Simulation summary

## FeZn₆ [Fm3̄m, #225]
r2SCAN meta-GGA results
density: 7.33 g/cm³
energy above competing phases: 31 meV/atom
cohesive energy: 1.91 eV/atom
states at Fermi level: 0.24 per eV per atom

## TeCl [C2/m, #12]
rev-vdW-DF2 results
density: 4.60 g/cm³
energy above competing phases: 13 meV/atom

## K6CdF8 [Fm-3m]
r2SCAN meta-GGA results
density: 2.83 g/cm³
energy above competing phases: 3 meV/atom
cohesive energy: 3.72 eV/atom

## LuPdGe [P6̄2m, #189]
r2SCAN meta-GGA results
density: 10.70 g/cm³
energy above competing phases: 16 meV/atom
cohesive energy: 5.08 eV/atom
states at Fermi level: 0.51 per eV per atom

## L12 Fe₃Pt
r2SCAN meta-GGA results
density: 11.46 g/cm³
energy above competing phases: 52 meV/atom
cohesive energy: 5.07 eV/atom
states at Fermi level: 0.93 per eV per atom

## MnB4 [Pnnm]
r2SCAN meta-GGA results
density: 4.53 g/cm³
energy above competing phases: -34 meV/atom
cohesive energy: 5.83 eV/atom
states at Fermi level: 0.05 per eV per atom
measured: MnB4 (monoclinic): density 4.45 g/cm³ (theoretical density)

## Sc3AsTe3 [I4132]
r²SCAN+rVV10 results
density: 5.30 g/cm³
energy above competing phases: 20 meV/atom
cohesive energy: 4.77 eV/atom
states at Fermi level: 0.07 per eV per atom

## YRh₃B₂ [P6/mmm, #191]
r2SCAN meta-GGA results
density: 8.87 g/cm³
energy above competing phases: 2 meV/atom
cohesive energy: 6.24 eV/atom
states at Fermi level: 0.36 per eV per atom